Calculations on Al(CH2CHCH2)I2 adsorbed on Al/Ir-terminated IrAl(110) with rev-vdW-DF2 yield a longest Al-I bond length within the adsorbate of 2.90 Å.